Computed values

bare NiAl(110) versus methylated amorphous SiO2 (a model of SiOCH), with 2.8 Si-CH3 and 1.4 OH per nm², initial uptake of bis(ethylcyclopentadienyl)ruthenium with no inhibitor, precursor at 10 Pa
functional: transition-state theory on rev-vdW-DF2//r2SCAN+rVV10 (no better than guessing on published processes)
remark: this method missed its lab check on sticking probabilities; first steps on ideal surfaces, not a film's selectivity; one patch of a glass that a learned potential made; the limits are for a further step that takes 1 s or no time; the slab may have a lower form; this approach missed its lab check on selectivity; uptake on NiAl(110) may be too high; uptake on SiOCH may be too high
lower bound on log10 of the NiAl(110):SiOCH uptake-rate ratio at 150 °C: 15.3
upper limit of lg(R_NiAl(110)/R_SiOCH) at T = 150 °C: 18.3